crystal & case & theory & remark & log10 of the desorption rate constant in s⁻¹ at 200 °C & log10 of the desorption rate constant in s⁻¹ at 300 °C & log10 of the desorption rate constant in s⁻¹ at 400 °C \\
\hline
BF$_{3}$/Ru(0001) & - & detailed balance with unit sticking on optB88-vdW//rev-vdW-DF2 & the same calculation in rev-vdW-DF2 missed its lab check on binding energies & 12.1 & 12.4 & 12.6 \\
SiH$_{3}$F* on Si-terminated Mo$_{5}$Si$_{3}$(110) & - & detailed balance with unit sticking on optB88-vdW//rev-vdW-DF2 & the same calculation in rev-vdW-DF2 missed its lab check on binding energies & 4.8 & 6.8 & 8.2 \\
Ti(N(CH3)2)2Cl2 adsorbed on N/Ti-terminated TiN(100) & - & detailed balance with unit sticking on rev-vdW-DF2 & this method missed its lab check on binding energies & -12.7 & -6.6 & -2.3 \\
SiI$_{2}$ on a NiSi(010) surface terminated by both Ni and Si atoms (indexed with b < a < c) & - & detailed balance with unit sticking on RPBE//rev-vdW-DF2 & the same calculation in rev-vdW-DF2 missed its lab check on binding energies & -3.7 & 0.0 & 2.5 \\
Rh(acac)3 adsorbed on Si-terminated MnP-type RhSi(011) (axes b < a < c) & acac: acetylacetonate & detailed balance with unit sticking on rev-vdW-DF2 & this method missed its lab check on binding energies & 3.3 & 6.4 & 8.6 \\
adsorbed Si(CH$_{3}$)$_{3}$(N(C(CH$_{3}$)(NCH$_{3}$))(CH$_{3}$)) on the Co(0001) surface & - & detailed balance with unit sticking on r2SCAN+rVV10//rev-vdW-DF2 & the same calculation in rev-vdW-DF2 missed its lab check on binding energies & 3.8 & 6.8 & 8.9 \\
BH$_{3}$/Mo(321) & - & detailed balance with unit sticking on optB88-vdW//rev-vdW-DF2 & the same calculation in rev-vdW-DF2 missed its lab check on binding energies & -11.7 & -6.8 & -3.4 \\
Al(N(CH$_{3}$)$_{2}$)F$_{2}$* on Al/Ni-terminated NiAl(110) & - & detailed balance with unit sticking on r2SCAN+rVV10//rev-vdW-DF2 & the same calculation in rev-vdW-DF2 missed its lab check on binding energies & -8.5 & -3.8 & -0.6 \\
AlHI$_{2}$ on Al/Sc-terminated Al$_{3}$Sc(111) & - & detailed balance with unit sticking on optB88-vdW//rev-vdW-DF2 & the same calculation in rev-vdW-DF2 missed its lab check on binding energies; some starts fell apart, so it may be short-lived & -6.2 & -2.3 & 0.5 \\
Co(iPr-dad)2 adsorbed on Co/Si-terminated CoSi(100) & iPr-dad: 1,4-diisopropyl-1,4-diazabutadiene & detailed balance with unit sticking on rev-vdW-DF2 & this method missed its lab check on binding energies; an adsorbed state has a lower form, perhaps behind a barrier & 0.0 & 4.0 & 6.7 \\
N$_{2}$O/Ni(111) & - & detailed balance with unit sticking on optB88-vdW//rev-vdW-DF2 & the same calculation in rev-vdW-DF2 missed its lab check on binding energies & 10.1 & 11.2 & 12.0 \\
CH$_{3}$NH$_{2}$ on Al-terminated θ-CuAl$_{2}$(001) & - & detailed balance with unit sticking on optB88-vdW//rev-vdW-DF2 & the same calculation in rev-vdW-DF2 missed its lab check on binding energies & 5.3 & 7.2 & 8.5 \\
AlI on Al/Rh-terminated RhAl(110) & - & detailed balance with unit sticking on rev-vdW-DF2 & this method missed its lab check on binding energies & -16.0 & -10.4 & -6.5 \\
PF$_{3}$* on Si-terminated Mo$_{3}$Si(110) & - & detailed balance with unit sticking on rev-vdW-DF2 & this method missed its lab check on binding energies & 2.2 & 4.6 & 6.3 \\
SiHF3 adsorbed on Rh(111) & - & detailed balance with unit sticking on optB88-vdW//rev-vdW-DF2 & the same calculation in rev-vdW-DF2 missed its lab check on binding energies; some starts fell apart, so it may be short-lived & 12.3 & 12.7 & 12.9 \\
CH3NH2 adsorbed on Si-terminated HfSi(210) (axes b < c < a) & - & detailed balance with unit sticking on r2SCAN+rVV10//rev-vdW-DF2 & the same calculation in rev-vdW-DF2 missed its lab check on binding energies & 0.3 & 3.0 & 4.9 \\
HF adsorbed on Si-terminated tetragonal WSi2(112) & - & detailed balance with unit sticking on rev-vdW-DF2 & this method missed its lab check on binding energies & 11.5 & 11.8 & 12.1 \\
Al(C$_{2}$H$_{5}$)I$_{2}$* on Al-terminated Al$_{3}$Ti(110) & - & detailed balance with unit sticking on RPBE//rev-vdW-DF2 & the same calculation in rev-vdW-DF2 missed its lab check on binding energies & 8.4 & 10.0 & 11.1 \\
SiHI$_{3}$* on Si-terminated CoSi$_{2}$(111) & - & detailed balance with unit sticking on optB88-vdW//rev-vdW-DF2 & the same calculation in rev-vdW-DF2 missed its lab check on binding energies & 9.5 & 10.8 & 11.7 \\
RuF₃ adsorbed on CsCl-type RuSi(110) with Ru/Si termination & - & detailed balance with unit sticking on r2SCAN+rVV10//rev-vdW-DF2 & the same calculation in rev-vdW-DF2 missed its lab check on binding energies & -21.4 & -14.3 & -9.3 \\
CH3F adsorbed on Al/Co-terminated CoAl(110) & - & detailed balance with unit sticking on rev-vdW-DF2 & this method missed its lab check on binding energies & 12.4 & 12.6 & 12.7 \\
cyclo[CH2CH2CH2CH2CHCH] adsorbed on Ir(111) & - & detailed balance with unit sticking on r2SCAN+rVV10//rev-vdW-DF2 & the same calculation in rev-vdW-DF2 missed its lab check on binding energies & -0.6 & 2.7 & 4.9 \\
(CH₃)₂NNH₂ on the Hf/N-terminated (100) surface of HfN & - & detailed balance with unit sticking on optB88-vdW//rev-vdW-DF2 & the same calculation in rev-vdW-DF2 missed its lab check on binding energies; the program warned about an electronic state & 2.3 & 5.0 & 6.8 \\
adsorbed Al(CH$_{3}$CH(CH$_{2}$)CH$_{3}$)2F on the Al-terminated (110) surface of γ-TiAl & - & detailed balance with unit sticking on rev-vdW-DF2 & this method missed its lab check on binding energies & 1.4 & 4.4 & 6.5 \\